First-principles data

formula  space group  system  theory  remark  result
hexagonal NbTiS4  No. 187  neutral Ti-on-Nb antisite defect, 24-atom simulation cell  r2SCAN+D3(BJ)  -  density of states within about 0.4 eV of the Fermi energy 0.406 states/eV per atom
monoclinic Cr5Te8  No. 12  -  LDA  -  spin polarization near the Fermi level 14.67 %; maximum local spin moment 2.605 Bohr magnetons
trigonal Na3LiS4  No. 156  -  r²SCAN  -  theoretical max. energy gap near EF 1.577 eV; theoretical gap between the highest occupied and lowest unoccupied levels 1.577 eV
trigonal AlGaNP  No. 156  -  r2SCAN+D3(BJ)-ATM  -  V/N 15.4 Å^3/atom
tetragonal Ga3NAs2(100) slab  No. 119  7.6 Å thin film  PBE+D3(BJ)  doubtful: it includes the strain energy of another functional's geometry  specific surface energy 0.74 J m-2
trigonal MgZn3O4  No. 156  substitutional N on the O site (site 1 of 4), 1 out of 16  HSE06  doubtful  M_tot per cell 1 Bohr magnetons
rhombohedral Ba2ScTaS6(11-20) slab  No. 148  7.1 Å thin film  WC  -  VBM depth below vacuum 5.89 eV
hexagonal-diamond Ge  P63/mmc  (11-20) surface, 4.0 Å film, hydrogen-capped  rSCAN  -  theoretical energy band gap 3.02 eV
monoclinic HfZrNb2O8  No. 6  neutral vacant O site (next to 3 Nb and 1 Zr), 24-atom simulation cell  PBEsol  -  average outward relaxation of the first-neighbor shell around the defect -0.094 angstrom; largest atomic shift in the host crystal 0.171 angstrom
rhombohedral GST124  No. 160  two-dimensional (2D) nanosheet, 1 layer thick  rev-vdW-DF2  -  ⟨dNN⟩ 2.972 angstrom; thickness d from the bottommost to the topmost atom 11.13 angstrom; lattice parameter a 4.231 angstrom
orthorhombic Li8SiGeO8  No. 38  -  LDA  -  enthalpy of formation -2.48 eV per atom
triclinic GeSiS2Se2  No. 1  -  PBE  -  lattice parameter a 5.757 angstrom; unit-cell parameter b 5.998 angstrom; unit-cell edge length c 6.188 angstrom